DFT results

TiSn3S5Se3 [P3m1] by PBEsol (remark: doubtful: the gap is so narrow that the bands may be inverted) → me* 0.50 m_e
Mg2Sb2SeS3I2 [Cm, monoclinic] by r²SCAN → me* 0.40 m_e
TiSi3C4 [P3m1, trigonal] by rSCAN → me* 0.91 m_e
BaGa2H6 [R3m, rhombohedral] by r2SCAN+rVV10 (remark: doubtful) → me* 1.23 m_e
ordered PdSi0.5Ge0.5S4 [P-1, triclinic] by r2SCAN+rVV10 (remark: doubtful) → me* 0.55 m_e
Li2PbGeSe4 [I-42m, tetragonal] by MS0 → me* 0.30 m_e
ordered ZnS0.5Se0.25Te0.25 [I-42m, tetragonal] by r²SCAN → me* 0.16 m_e
ordered PbS0.25Se0.5Te0.25 [R3m, rhombohedral] by HSE06 (remark: doubtful) → me* 0.15 m_e
SbB3O6 [C2] by mTASK → me* 0.96 m_e
Ga2AlP2N [Imm2] by r²SCAN → me* 0.39 m_e
CsAuPbTe2 [Cmme, orthorhombic] by optB88-vdW → me* 0.43 m_e
Ba2AuP [Fm-3m] by r²SCAN → me* 0.17 m_e
YAlO2S [P4mm, tetragonal] by r²SCAN → me* 0.49 m_e
TlAlPAs [Cc, monoclinic] by TM → me* 0.07 m_e
AuAlS2 [I-42d, tetragonal] by WC → me* 0.14 m_e
Sr2MgTe3 [P-3m1, trigonal] by TASK → me* 0.37 m_e
NaInPbO4 [I-4, tetragonal] by PBEsol → me* 0.38 m_e
Sr2HgI4 [R-3m, rhombohedral] by LDA → me* 0.65 m_e
ordered InTe0.25Se0.25S0.5 [Cm, monoclinic] by HLE17 → me* 0.18 m_e
InSeF [P63mc] by SCAN → me* 0.06 m_e
Y2OS2 [Cmc2_1, orthorhombic] by rVV10 → me* 0.62 m_e
Na3AgI3Br [Pm-3m, cubic] by HSE06 → me* 0.24 m_e
Ga2SSe2 [Imm2] by r²SCAN → me* 0.20 m_e
CsPtO6I [P312, trigonal] by WC (remark: doubtful) → me* 1.66 m_e